Simulation summary

Compound & Symmetry & System & Functional & Remark & Result \\
\hline
Ga6YLa2 & R-3m & - & GGA-PBEsol & - & D(E) averaged from about 0.4 eV below to about 0.4 eV above E_F 0.533 states/eV per atom; isotropic shear modulus μ (Hill approximation) 56.14 GPa; Young's modulus (Voigt–Reuss–Hill average) 135.3 GPa; highest Gamma-point phonon wavenumber of the calculated cell 261.4 cm^-1; mixing enthalpy with respect to P6/mmm LaGa2 and P6/mmm YGa2 8.737 meV atom⁻¹; Hill-averaged Poisson ratio 0.205 \\
V2CaO5 & Pmmn & N atom occupying an O lattice site (next to 1 V), 1 out of 20 & r2SCAN meta-GGA & not the ground state; doubtful & theoretical width of the largest electronic gap close to E_F 0.968 eV \\
ZnPd4Ti2Mg & R-3m & neutral missing Zn atom, 32-atom simulation cell, with respect to the elemental phases & DFT-LDA & doubtful: it includes the strain energy of another functional's geometry & formation energy 2.6 eV \\
InScN2 & Pmmm & neutral missing N atom (next to 2 In and 4 Sc), 24-atom simulation cell, with respect to the elemental phases & GGA-PBEsol & - & formation energy 2.7 eV \\
Cd4Si3GeP4As4 & P1 & - & HSE06 hybrid DFT & - & enthalpy of formation -0.2 eV per atom \\
MgGeNb2O8 & Cm & neutral O vacancy (site 2 of 8), 36-atom cell, from the pure elements & GGA-PBEsol & - & formation energy 5.0 eV \\
Ga2Ni3Ba(100) & P-1 & 8.2 Å thick film & HSEsol & doubtful: it includes the strain energy of another functional's geometry & surface energy per unit area 1.2 J m⁻² \\
Rh6BaSi4 & P-6m2 & Pb atom occupying a Si lattice site (9-fold site), 1 out of 12 & HSE06 hybrid DFT & - & D(E) averaged from about 0.4 eV below to about 0.4 eV above E_F 0.263 states/eV per atom \\
Al2Au3(10-11) & R-3m & 10.5 Å thick film & HSE06 hybrid DFT & - & D(E) averaged from about 0.2 eV below to about 0.2 eV above E_F 0.281 states/eV per atom \\
PbZr2Sr3O9 & P-3m1 & - & r2SCAN meta-GGA & - & electron effective mass 0.65 m_0 \\
TiMo4S8Se2 & Cm & - & r²SCAN+D3(BJ) & - & V/N 18 A^3/atom \\
ZnS2C2O6F6 & R-3 & sheet, 1-layer-thick film & rVV10 & - & electron affinity (EA) 2.4 eV \\